Formula & Symmetry & Functional & Result \\
\hline
TiSiO4 & Pnc2 & rMS-RPBEl & calculated energy gap 2.50 eV \\
hexagonal AgSbSr & P$\bar{6}$m2 & LDA & enthalpy of formation -0.73 eV per atom \\